DFT results

GGA-PBEsol predicts that Ni₆Cd₂HgPb₃ [P6̄m2, #187] (remark: doubtful: it includes the strain energy of another functional's geometry) has an energy of mixing from Ni2CdPb and Ni2HgPb in the P-6m2 structure of 1.598 meV/atom.